DFT results

Compound; System; Method; Remark; Result
alpha-cristobalite SiO₂ (101) surface bearing 4.9 F per square nanometre; etch step (*O)3SiF + F(g) → (*O)2SiF2 + *O• (F• breaking the Si-O back bond, from the Si side), surface unit cell of 1.63 nm²; HSE06-D3(BJ)//r2SCAN+rVV10; not checked against measurements; "ΔE_ads before reaction (negative if bound) -0.13 eV; energy of the product relative to the separated reactants -0.77 eV"
Cl-covered Si(001)-2×1; "reaction SiH4(g) + Cl* → SiH3* + HCl(g) (exchange with a surface group; the two bonds swap partners) at a surface Si atom, 2.36 nm² cell"; rev-vdW-DF2//r2SCAN+rVV10; not checked against measurements; adsorption energy of the reactant before it reacts (negative values mean binding) -0.11 eV